amorphous indium gallium oxide (3:1 In:Ga) with one O replaced by F, fourfold O site in the pristine host with Ga at 2.01 Å and In at 2.07, 2.08 and 2.28 Å, EF = EC, ½F2 and ½O2 as references / HSE06 (relaxed in HSE06) (remark: a learned potential made the glass; not checked against measurements; one site in one model) / formation energy (charge +1): -0.93 eV
Ti(CH2)(CH3) on Si-terminated TiSi(210) (b < c < a setting) / RPBE//rev-vdW-DF2 (remark: the same calculation in rev-vdW-DF2 missed its lab check) / formation energy (against Ti(s), CH4(g) and H2(g)): 1.94 eV
IrCl(CO)2 adsorbed on Al/Ir-terminated IrAl(110) / RPBE//rev-vdW-DF2 (remark: the same calculation in rev-vdW-DF2 missed its lab check) / formation energy (against Ir(s), CH4(g), H2O(g), HCl(g) and H2(g)): 2.87 eV
N on O's site in amorphous Ga-Zn oxide (Ga:Zn = 1:1), at an O site originally bonded to Ga at 1.91 Å, Zn at 1.98 Å, Zn at 2.00 Å, Zn at 2.02 Å, Fermi level at the conduction band minimum, against ½N2 and ½O2 / hybrid DFT (HSE06) (remark: a learned potential made the glass; not checked against measurements, and a related check on crystals missed; one site in one model) / formation energy (charge +1): 5.60 eV / formation energy (charge -1): 3.82 eV
CCH2CH2C adsorbed on Ir(211) precovered with 3.7 O per nm², 1.09 nm² cell / RPBE//rev-vdW-DF2 (remark: the same calculation in rev-vdW-DF2 missed its lab check on clean surfaces) / formation energy (against CH4(g) and H2(g)): 4.84 eV / change in adsorption energy from the clean surface (positive if weaker): 0.82 eV
F on O's site in amorphous InGaZnO4, at an O site originally bonded to Ga at 1.84 Å, Zn at 1.96 Å, In at 2.19 Å, Fermi level at the conduction band minimum, against ½F2 and ½O2 / DFT (r2SCAN) (remark: a learned potential made the glass; not checked against measurements; one site in one model) / formation energy (charge +1): -1.22 eV
SiClI(ads) on NiSi(111) with Ni/Si termination / optB88-vdW//rev-vdW-DF2 (remark: the same calculation in rev-vdW-DF2 missed its lab check; the surface itself rearranges; a bond is so stretched that an adsorbate may be little more than its pieces; some starts fell apart, so it may be short-lived) / formation energy (against HCl(g), SiH4(g), HI(g) and H2(g)): -2.71 eV
Ti(CH2)(CH3)* on Si-terminated C54-TiSi2(111) / r²SCAN+rVV10//rev-vdW-DF2 (remark: the same calculation in rev-vdW-DF2 missed its lab check) / formation energy (against Ti(s), CH4(g) and H2(g)): 0.77 eV